{"compound": "SnMgSSe", "system": "isolated sheet", "method": "DFT (r2SCAN)", "directionally averaged hole effective mass (harmonic mean) [mₑ]": 1.703}
{"compound": "Cs2NaLi2Br5", "space_group": "P1", "method": "GW (G₀W₀@r2SCAN)", "theoretical VBM–CBM gap [eV]": 6.78}
{"compound": "Ga3Sc2In2N7", "space_group": "I4/mmm", "method": "PET-OMat-S (machine-learned potential)", "formation energy from the elements [eV atom⁻¹]": -0.44}
{"compound": "wurtz-kesterite Cu2ZnSiS4", "system": "(001) plane strained biaxially by -3%", "method": "GW (G₀W₀@r2SCAN)", "theoretical minimum direct band gap [eV]": 2.711, "expt.": "unstrained Cu2ZnSiS4 (wurtz-stannite, Pmn21): smallest direct gap 3.32 eV (300 K)"}